LaRh3Bi2 [P21/m] was studied in r²SCAN, where its ε″ (interband, 0.5 eV) equals 61, its ε″ (interband, 0.75 eV) equals 40, its ε″ (interband, 1 eV) equals 27, its ε″ (interband, 1.25 eV) equals 24, its ε″ (interband, 1.5 eV) equals 21 and its ε″ (interband, 2 eV) equals 14.